silicon-rich hydrogenated amorphous silicon nitride (SiN:H) with 13% H (modelled as Si52N56H16), reaction Si-N + HCl → Si-Cl + H-N of one molecule with one Si-N bond, at one 1.76 Å bond picked for a low transition state, with the attacked Si bonded to 3 N and 1 Si, and the leaving N to 3 Si at angles of 106° and 117° to the bond by r2SCAN on r2SCAN+rVV10 geometries (remark: barely checked against measurements; the glass is a bond-switching model; probably about 0.2 eV too low, to judge by coupled cluster on molecules; the highest of 2 saddles; the attacked bond doesn't fully break) => transition-state energy relative to the gas-phase molecule and pristine glass 0.15 eV, ETS − E(lowest state of the molecule beside the bond) 0.24 eV
hydrogenated amorphous silicon carbonitride (SiCN:H) with 21% H (modelled as Si46N32C26H28), reaction Si-N + HCl → Si-Cl + H-N of one molecule with one Si-N bond, at one 1.73 Å bond picked as typical, with the attacked Si bonded to 2 N and 2 C, and the leaving N to 3 Si at angles of 121° and 122° to the bond by r2SCAN on r2SCAN+rVV10 geometries (remark: barely checked against measurements; the glass is a bond-switching model; this glass's gap and easiest reactions may be those of defects; probably about 0.2 eV too low, to judge by coupled cluster on molecules; the attacked bond doesn't fully break) => transition-state energy relative to the gas-phase molecule and pristine glass 2.31 eV, ETS − E(lowest state of the molecule beside the bond) 1.02 eV
low-cristobalite SiO2(101) with 4.9 single silanol groups per square nanometre, reaction O-GaEt2* + O3 → O-GaEt(CH2CH2-OOOH)* (oxidant's insertion; following O-H* + GaEt3 → O-GaEt2* + C2H6; the grafted Ga is bonded to one O and one OH of the surface), 1.63 nm² cell by RPBE//r2SCAN+rVV10 (remark: not checked against measurements; a higher saddle may lie on the way; a lower path may exist; one determinant describes ozone poorly) => ETS − E(separated reactants) 0.23 eV, reverse barrier 1.61 eV
borophosphosilicate glass with three B and two P to 14 Si (modelled as Si28B6P4O75), reaction B-O + HBr → B-Br + H-O of one molecule with one B-O bond, lowest found in a search over such bonds by PBE0-D3(BJ) on r2SCAN+rVV10 geometries (remark: barely checked against measurements; the glass is a bond-switching model; probably about 0.2 eV too low, to judge by coupled cluster on molecules; the attacked bond doesn't fully break) => transition-state energy relative to the gas-phase molecule and pristine glass 0.69 eV